Simulation summary

With r²SCAN ΔSCF on r²SCAN+rVV10 geometries, we obtain for a surface Ru atom (bonded to 9 Ru, and to 2 C of the adsorbate; 0.1 Å above the adsorbate-free surface's top heavy atom) beside intact adsorbed Pt(MeCp)Me3 on bare Ru(0001) (coverage 0.99 per nm²) (remark: its lab check passed, but had no case like this; partly dissociated, with a bond stretched by over 18%; at best metastable, as a reacted form is lower) a Ru 3d5/2 binding energy (referenced to the Fermi level, calibrated to one measured line) of 279.74 eV, a Ru 3d5/2 BE shift from the substrate signal of -0.25 eV, a Ru 3d5/2 XPS shift due to initial-state effects, measured from the substrate's own peak of -0.22 eV and a final-state (screening) contribution to the Ru 3d5/2 binding energy shift from the substrate line of -0.03 eV.